{"compound": "cubic Ba₆ZrO₈", "space_group": "Fm3̄m, No. 225", "system": "(111) slab, outermost layer half a plane of Ba, subsurface O", "method": "r²SCAN", "tensile surface stress averaged over directions [N/m]": 0.2}
{"compound": "cubic ordered Hf₀.₂₅Zr₀.₇₅N", "space_group": "Pm3̄m, No. 221", "system": "(110) slab, outermost layer half a plane of Zr₂N₂, subsurface HfZrN₂", "method": "r²SCAN", "tensile surface stress averaged over directions [N/m]": 2.6}